Computed values

| Formula | Space group | System | Functional | Remark | Result | experiment |
|---|---|---|---|---|---|---|
| ordered Sn0.75Ge0.25O2 | #65 | - | rigid-ion Morse (force field) | - | atomic volume 11 Å³/atom | - |
| ordered Sn0.25Ge0.75 | #156 | ε_biax = +1% in the (11-20) plane | SevenNet-l3i5 (machine-learned potential) | - | energy difference ΔE with respect to the unstrained lattice 1.342 meV/atom; mean biaxial stress (tension positive) 0.800 GPa | - |
| MoSn2 | #180 | - | DFT-LDA | doubtful: the gap is so narrow that the bands may be crossed or inverted | calculated minimum direct band gap 0.272 eV | - |
| Cu2GeP2Cl2 | #42 | - | DFT (PBE) | - | ΔEf -0.1 eV/atom | - |
| ScCuOTe | Pmm2 | +2% biaxial strain in the (001) plane | DFT (PBEsol) | - | unit cell dimension a 3.935 Å; b 4.151 Å; c-axis lattice parameter 4.424 Å; D_calc 5.793 g/cm3; avg. NN distance rNN 2.209 Å; minimum first-shell coordination distance d_min of Te 2.552 Å | - |
| ordered Ge0.75Si0.25S2 | #166 | - | PET-OMAD-S (machine-learned potential) | - | arithmetic mean of the Voigt and Reuss shear moduli 43.23 GPa; VRH-averaged elastic modulus E 104.8 GPa; C11 122.3 GPa; C12 30.65 GPa; C13 25.26 GPa; C33 140.7 GPa | - |
| RuNi2Si6 | P-3m1 | +1.5% shear strain between [11-20] and [1-100] | PET-OMat-S (machine-learned potential) | - | energy difference ΔE with respect to the unstrained lattice 0.283 meV/atom; tangential stress 0.434 GPa | - |
| vacancy-ordered double perovskite K2TiCl6 | Fm-3m | -1.6% uniaxial strain along [110] | DFT (PBEsol) | - | energy difference ΔE with respect to the unstrained lattice 0.587 meV/atom; uniaxial stress (+ tensile, − compressive) -0.389 GPa | - |
| AgCuAl2 | #164 | - | PET-OMAD-S (machine-learned potential) | - | atomic volume 17 Å³/atom | - |
| AlBAs2 | P-6m2 | - | r²SCAN+rVV10 | doubtful: it relaxed to a cell whose proportions differ from the given one's by over 8% | atomic volume 23 Å³/atom | - |
| TaVC2 | P-6 | - | revPBE | - | D(E) averaged from about 0.4 eV below to about 0.4 eV above EF 0.521 states/eV per atom | - |
| YScInAlO6 | #146 | under uniaxial strain of +3% in the [1-100] direction | SCAN | doubtful | reciprocal of the direction-averaged inverse hole effective mass 1.657 mₑ | - |
| CsBa2AsCl2 | #187 | - | HSE06@PBE | - | calculated minimum direct band gap 1.677 eV | - |
| ordered Zr0.25Ti0.75O2 | #21 | - | DFT (PBE) | - | longest center-to-vertex distance in the Zr coordination polyhedron 2.129 Å | - |
| GaP | #166 | pressure: 12 GPa | GLLB-SC | - | effective mass of electrons 0.28 mₑ | GaP (F-43m): electron mass = 0.25 m_e (n-type, cyclotron mass, B along [100], pulsed-field cyclotron resonance) |
| Al2AsSb | R3m | +2% uniaxial strain along [11-20] | PET-MAD-S 1.6 (machine-learned potential) | - | energy difference ΔE with respect to the unstrained lattice 2.511 meV/atom; uniaxial stress (+ tensile, − compressive) 1.572 GPa | - |
| Nb2O5 | Pmmn | - | SevenNet-l3i5+D3(BJ) (machine-learned potential) | - | ΔEf -2.5 eV/atom | Nb2O5 (phase not stated): formation enthalpy = -462.96 kcal/mol, or -2.868 eV/atom (298 K) |
| Ca2TeO5 | #15 | with the lattice vectors of Pb2TeO5 | DFT (PBE) | - | effective mass of electrons 0.45 mₑ | - |
| ScNbC2 | R-3m | - | MACE-MPA-0 (machine-learned potential) | - | atomic volume 12 Å³/atom | - |
| AlBSb2 | #51 | pressure: 6 GPa | HSE06 hybrid DFT | - | calculated VBM–CBM gap 0.0 eV | - |
| LaB6 | #221 | - | DFT (PBEsol) | - | ΔEf -0.6 eV/atom | formation enthalpy = -400 kJ/mol (cubic hexaboride) |
| Mn2Fe5 | #166 | ε = +4.5% along [0001], all other strain components zero | MACE-MPA-0 (machine-learned potential) | - | energy difference ΔE with respect to the unstrained lattice 13.31 meV/atom; uniaxial stress (+ tensile, − compressive) 8.405 GPa | - |
| ordered WS1.25Se0.75 | #8 | Cm site ordering, fraction of unlike pairs = 35% | GFN1-xTB (tight binding) | - | calculated minimum direct band gap 1.452 eV | - |
| Zr2NbN3 | P-6 | - | LAK | - | D(E) averaged from about 0.2 eV below to about 0.2 eV above EF 0.545 states/eV per atom | - |